Calculated properties

tetragonal AsCa₂HgN (space group No. 123) by PET-OMAD-S (machine-learned potential) → arithmetic mean of the Voigt and Reuss shear moduli 42.13 GPa, VRH-averaged elastic modulus E 104.8 GPa, elastic constant C11 129.4 GPa, elastic constant C12 21.75 GPa, elastic constant C13 44.66 GPa, elastic constant C33 134.5 GPa
Sr3ZnIn2 (space group P4/mmm) by PET-OMat-S (machine-learned potential) → arithmetic mean of the Voigt and Reuss shear moduli 17.45 GPa, VRH-averaged elastic modulus E 43.11 GPa, elastic constant C11 43.09 GPa, elastic constant C12 13.55 GPa, elastic constant C13 22.51 GPa, elastic constant C33 42.40 GPa
cubic Ca₃GaN (space group No. 221) by SevenNet-l3i5 (machine-learned potential) → arithmetic mean of the Voigt and Reuss shear moduli 34.68 GPa, VRH-averaged elastic modulus E 85.57 GPa, elastic constant C11 105.3 GPa, elastic constant C12 27.72 GPa, elastic constant C44 32.18 GPa, Poisson's ratio (Voigt–Reuss–Hill average) 0.234
monoclinic S₄TeZr (space group No. 10) by rev-vdW-DF2 → arithmetic mean of the Voigt and Reuss shear moduli 22.75 GPa, VRH-averaged elastic modulus E 55.73 GPa, Poisson's ratio (Voigt–Reuss–Hill average) 0.225
tetragonal AgIn₃P₂Te₂ (space group No. 115) by GAM → arithmetic mean of the Voigt and Reuss shear moduli 18.84 GPa, VRH-averaged elastic modulus E 48.74 GPa, elastic constant C11 71.15 GPa, elastic constant C12 17.50 GPa, elastic constant C13 29.62 GPa, elastic constant C33 58.48 GPa
tetragonal La₂O₅Si (space group No. 141) by PET-MAD-S 1.6 (machine-learned potential) → arithmetic mean of the Voigt and Reuss shear moduli 47.87 GPa, VRH-averaged elastic modulus E 127.2 GPa, elastic constant C11 216.8 GPa, elastic constant C12 114.9 GPa, elastic constant C13 88.21 GPa, elastic constant C33 140.0 GPa
monoclinic K₄PdPtS₄ (space group No. 8) by PET-OMat-S (machine-learned potential) → arithmetic mean of the Voigt and Reuss shear moduli 13.33 GPa, VRH-averaged elastic modulus E 35.25 GPa, Γ-point frequency of the computational cell's topmost phonon branch 335.6 cm-1, Poisson's ratio (Voigt–Reuss–Hill average) 0.323, aggregate compressional wave velocity VP 3.660 km s⁻¹, aggregate shear-wave velocity VS 1.873 km s⁻¹
Ag2HgSiTe4 (space group I-42m) by LDA → arithmetic mean of the Voigt and Reuss shear moduli 15.59 GPa, VRH-averaged elastic modulus E 42.56 GPa, elastic constant C11 65.66 GPa, elastic constant C12 44.89 GPa, elastic constant C13 47.15 GPa, elastic constant C33 64.56 GPa
rhombohedral Ag₂I₆KLa (space group No. 146) by PBEsol → arithmetic mean of the Voigt and Reuss shear moduli 4.71 GPa, VRH-averaged elastic modulus E 13.24 GPa, elastic constant C11 30.22 GPa, elastic constant C12 22.58 GPa, elastic constant C13 18.61 GPa
Rh2CdGa3 (space group Fmmm) by PET-MAD-S 1.6 (machine-learned potential) → arithmetic mean of the Voigt and Reuss shear moduli 52.22 GPa, VRH-averaged elastic modulus E 135.7 GPa, Poisson's ratio (Voigt–Reuss–Hill average) 0.299, aggregate compressional wave velocity VP 4.707 km s⁻¹, aggregate shear-wave velocity VS 2.520 km s⁻¹, Debye temperature ΘD from the average sound velocity 321.2 K
monoclinic CdHgSeTe₃Zn₂ (space group No. 8) by MACE-MPA-0+D3(BJ) (machine-learned potential) → arithmetic mean of the Voigt and Reuss shear moduli 14.80 GPa, VRH-averaged elastic modulus E 40.13 GPa, Γ-point frequency of the computational cell's topmost phonon branch 188.2 cm-1, alloy formation enthalpy from the P4̄2m parent compounds CdHgZn₂Se₄ and CdHgZn₂Te₄ 9.793 meV atom⁻¹, Poisson's ratio (Voigt–Reuss–Hill average) 0.356, aggregate compressional wave velocity VP 3.263 km s⁻¹
ZrPdGe (space group P-6m2) by PET-OMat-S (machine-learned potential) → arithmetic mean of the Voigt and Reuss shear moduli 65.45 GPa, VRH-averaged elastic modulus E 170.0 GPa, elastic constant C11 263.2 GPa, elastic constant C12 117.1 GPa, elastic constant C13 91.96 GPa, elastic constant C33 173.4 GPa
GaAl3As3Sb (space group R3m) by GFN1-xTB (tight binding) → arithmetic mean of the Voigt and Reuss shear moduli 24.68 GPa, VRH-averaged elastic modulus E 64.42 GPa, elastic constant C11 98.14 GPa, elastic constant C12 43.33 GPa, elastic constant C13 33.85 GPa, elastic constant C33 81.09 GPa
V2Al3 (space group C2/m) by PET-OMAD-S (machine-learned potential) → arithmetic mean of the Voigt and Reuss shear moduli 78.77 GPa, VRH-averaged elastic modulus E 196.1 GPa, Poisson's ratio (Voigt–Reuss–Hill average) 0.245, aggregate compressional wave velocity VP 7.393 km s⁻¹, aggregate shear-wave velocity VS 4.298 km s⁻¹, Debye temperature ΘD from the average sound velocity 585.8 K
orthorhombic O₄ScW (space group No. 65) by PET-OMat-S (machine-learned potential) (remark: doubtful: it relaxed to a cell whose proportions differ from the given one's by over 8%) → arithmetic mean of the Voigt and Reuss shear moduli 85.44 GPa, VRH-averaged elastic modulus E 223.0 GPa, Poisson's ratio (Voigt–Reuss–Hill average) 0.305, aggregate compressional wave velocity VP 6.767 km s⁻¹, aggregate shear-wave velocity VS 3.584 km s⁻¹, Debye temperature ΘD from the average sound velocity 518.3 K
trigonal B₂BrClO₆Sr₄ (space group No. 156) by MACE-MPA-0+D3(BJ) (machine-learned potential) → arithmetic mean of the Voigt and Reuss shear moduli 28.24 GPa, VRH-averaged elastic modulus E 73.43 GPa, elastic constant C11 135.4 GPa, elastic constant C12 50.70 GPa, elastic constant C13 28.67 GPa, elastic constant C33 85.59 GPa
tetragonal AlMoNbRh (space group No. 99) by PET-MAD-S 1.6 (machine-learned potential) (remark: doubtful: the cell is unstable against strain in DFT) → arithmetic mean of the Voigt and Reuss shear moduli 69.54 GPa, VRH-averaged elastic modulus E 185.7 GPa, elastic constant C11 277.1 GPa, elastic constant C12 171.0 GPa, elastic constant C13 124.7 GPa, elastic constant C33 293.2 GPa
antiperovskite InLa₃O (space group No. 221) by PET-OMAD-S (machine-learned potential) → arithmetic mean of the Voigt and Reuss shear moduli 23.95 GPa, VRH-averaged elastic modulus E 63.91 GPa, elastic constant C11 111.7 GPa, elastic constant C12 40.57 GPa, elastic constant C44 18.30 GPa, Poisson's ratio (Voigt–Reuss–Hill average) 0.334
cubic FeGaGe (space group No. 216) by SevenNet-l3i5 (machine-learned potential) → arithmetic mean of the Voigt and Reuss shear moduli 6.41 GPa, VRH-averaged elastic modulus E 18.70 GPa, elastic constant C11 78.93 GPa, elastic constant C12 72.09 GPa, elastic constant C44 9.75 GPa, Poisson's ratio (Voigt–Reuss–Hill average) 0.458
tetragonal CuHfP₂ (space group No. 129) by PBEsol → arithmetic mean of the Voigt and Reuss shear moduli 72.78 GPa, VRH-averaged elastic modulus E 188.5 GPa, elastic constant C11 249.4 GPa, elastic constant C12 108.9 GPa, elastic constant C13 108.6 GPa, elastic constant C33 229.0 GPa
triclinic AuCu₂In₃Ni₃Pd₃ (space group No. 2) by SevenNet-0 (machine-learned potential) (remark: doubtful: it relaxed to a cell whose proportions differ from the given one's by over 8%) → arithmetic mean of the Voigt and Reuss shear moduli 26.75 GPa, VRH-averaged elastic modulus E 75.43 GPa, Γ-point frequency of the computational cell's topmost phonon branch 211.1 cm-1, alloy formation enthalpy from the Pmmm parent compounds PdNiAuIn and PdNiCuIn 4.160 meV atom⁻¹, Poisson's ratio (Voigt–Reuss–Hill average) 0.410, aggregate compressional wave velocity VP 4.054 km s⁻¹
monoclinic Br₃ClCs₂InK (space group No. 6) by PBEsol → arithmetic mean of the Voigt and Reuss shear moduli 6.29 GPa, VRH-averaged elastic modulus E 16.55 GPa, Γ-point frequency of the computational cell's topmost phonon branch 117.7 cm-1, alloy formation enthalpy from the P2/m parent compounds Cs₂KInBr₄ and Cs₂KInCl₄ 0.928 meV atom⁻¹, Poisson's ratio (Voigt–Reuss–Hill average) 0.315, aggregate compressional wave velocity VP 2.514 km s⁻¹
rhombohedral Ca₄GeSi (space group No. 166) by r2SCAN → arithmetic mean of the Voigt and Reuss shear moduli 27.12 GPa, VRH-averaged elastic modulus E 65.94 GPa, elastic constant C11 73.01 GPa, elastic constant C12 18.99 GPa, elastic constant C13 24.02 GPa
NbOClBr2 (space group C2) by rVV10 → arithmetic mean of the Voigt and Reuss shear moduli 12.69 GPa, VRH-averaged elastic modulus E 31.71 GPa, Poisson's ratio (Voigt–Reuss–Hill average) 0.249
tetragonal Cl₅Cs₄Tl (space group No. 79) by SevenNet-l3i5+D3(BJ) (machine-learned potential) → arithmetic mean of the Voigt and Reuss shear moduli 5.20 GPa, VRH-averaged elastic modulus E 13.57 GPa, elastic constant C11 28.24 GPa, elastic constant C12 6.44 GPa, elastic constant C13 1.55 GPa, elastic constant C33 28.58 GPa
cubic LiPbRhZr (space group No. 216) by PET-MAD-S 1.6 (machine-learned potential) → arithmetic mean of the Voigt and Reuss shear moduli 38.51 GPa, VRH-averaged elastic modulus E 103.7 GPa, elastic constant C11 146.4 GPa, elastic constant C12 95.12 GPa, elastic constant C44 50.57 GPa, Poisson's ratio (Voigt–Reuss–Hill average) 0.346
orthorhombic MoPt (space group No. 51) by PET-OMAD-S (machine-learned potential) → arithmetic mean of the Voigt and Reuss shear moduli 141.7 GPa, VRH-averaged elastic modulus E 365.2 GPa, Poisson's ratio (Voigt–Reuss–Hill average) 0.288, aggregate compressional wave velocity VP 5.414 km s⁻¹, aggregate shear-wave velocity VS 2.952 km s⁻¹, Debye temperature ΘD from the average sound velocity 398.7 K
orthorhombic Mg₃Si₄Y₂Zn (space group No. 69) by PET-MAD-S 1.6 (machine-learned potential) → arithmetic mean of the Voigt and Reuss shear moduli 43.57 GPa, VRH-averaged elastic modulus E 109.3 GPa, Γ-point frequency of the computational cell's topmost phonon branch 479.9 cm-1, Poisson's ratio (Voigt–Reuss–Hill average) 0.255, aggregate compressional wave velocity VP 5.986 km s⁻¹, aggregate shear-wave velocity VS 3.433 km s⁻¹
tetragonal K₂Na₄Rb₂S₃Se (space group No. 107) by SevenNet-0 (machine-learned potential) → arithmetic mean of the Voigt and Reuss shear moduli 10.36 GPa, VRH-averaged elastic modulus E 26.53 GPa, Γ-point frequency of the computational cell's topmost phonon branch 200.9 cm-1, alloy formation enthalpy from the P4mm parent compounds RbKNa₂Se₂ and RbKNa₂S₂ 3.492 meV atom⁻¹, Poisson's ratio (Voigt–Reuss–Hill average) 0.281, aggregate compressional wave velocity VP 3.694 km s⁻¹
orthorhombic Hg₃S₂Se (space group No. 44) by Stillinger-Weber (force field) → arithmetic mean of the Voigt and Reuss shear moduli 22.23 GPa, VRH-averaged elastic modulus E 59.60 GPa, Poisson's ratio (Voigt–Reuss–Hill average) 0.341, aggregate compressional wave velocity VP 3.411 km s⁻¹, aggregate shear-wave velocity VS 1.677 km s⁻¹, Debye temperature ΘD from the average sound velocity 189.1 K
orthorhombic B₄Mo₂Sc (space group No. 71) by PET-OMAD-S (machine-learned potential) → arithmetic mean of the Voigt and Reuss shear moduli 185.9 GPa, VRH-averaged elastic modulus E 444.5 GPa, Poisson's ratio (Voigt–Reuss–Hill average) 0.195, aggregate compressional wave velocity VP 8.516 km s⁻¹, aggregate shear-wave velocity VS 5.240 km s⁻¹, Debye temperature ΘD from the average sound velocity 804.1 K
monoclinic CdHgMgS₃ (space group No. 8) by PET-OMAD-S (machine-learned potential) → arithmetic mean of the Voigt and Reuss shear moduli 16.36 GPa, VRH-averaged elastic modulus E 44.87 GPa, Poisson's ratio (Voigt–Reuss–Hill average) 0.371, aggregate compressional wave velocity VP 4.005 km s⁻¹, aggregate shear-wave velocity VS 1.813 km s⁻¹, Debye temperature ΘD from the average sound velocity 210.7 K